Calculated properties

Formula	System	Functional	Ground-state q_Bader(Ga) [e]	Bader charge difference Δq of Ga (defective minus pristine crystal) [e]
GaN (gallium mononitride)	complex formed by a native nitrogen interstitial and scandium replacing gallium, charge -1, atom: Ga with 5 N at 1.96 to 2.17 Å, 2.2 Å from the defect	DFT-r2SCAN	1.67	0.06